DFT results

intermetallic Hf2Mo3Zn [#166]
functional: DFT-r2SCAN
enthalpy of formation: -0.11 eV/atom

technetium osmium carbide Tc2OsC [#164]
functional: DFT-r2SCAN
magnetic moment: 0.00 μ_B/atom

strontium magnesium hydride SrMgH4 [#36]
functional: DFT-HSE06
total (electronic + ionic) dielectric constant: 12.6

CsAsTeO6 [P312]
functional: DFT-r2SCAN
enthalpy of formation: -1.42 eV/atom

MgAuGa [P-62m]
functional: DFT-r2SCAN
magnetic moment: 0.00 μ_B/atom

tin fluoride SnF2 [#127]
functional: r²SCAN+rVV10
magnetic moment: 0.00 μ_B/atom

Pt5SnP [P4/mmm]
functional: linear response in PBEsol
electron-phonon coupling strength: 0.46

barium lanthanum tantalum oxide Ba2LaTaO6 [#12]
functional: G₀W₀@r²SCAN
smallest direct energy gap from single-shot GW with r²SCAN orbitals and eigenvalues: 5.57 eV
r2SCAN-based G0W0 direct–fundamental gap difference: 0.10 eV